AuFe2Zr3 (P4/mmm, No. 123), (101) surface plane, 11.8 Å thick film / EAM (force field) / surface energy 2.0 J/m2
SnAg2BeSe4 (I-4, No. 82), (100) surface plane, 14.7 Å thick film / HSE06 (remark: doubtful: it includes the strain energy of another functional's geometry) / surface energy 0.8 J/m2